Simulation summary

With DFT (LDA), we obtain for polar o-HfO2 co-doped on the cation sublattice with In (3.12%) and Nb (3.12%) (zero stress, single Hf30InNbO64 SQS, single domain, axis 1 ∥ long axis, axis 3 ∥ P (fluorite reference)) (remark: not checked against measurements) an elastic constant C44 of 95 GPa, an elastic constant C55 of 99 GPa and an elastic constant C66 of 141 GPa.
With DFT (LDA), we obtain for polar orthorhombic (Pca21) HfO2 with Gd on 6.25% of the cation sites and compensating vacancies on 1.56% of the O sites ((001) film at +2% biaxial strain, one quasi-random Hf30Gd2O63 cell, single domain, axis 1 the long one and 3 along the polarization as counted from fluorite) (remark: not checked against measurements) an elastic constant C44 of 86 GPa, an elastic constant C55 of 74 GPa and an elastic constant C66 of 108 GPa.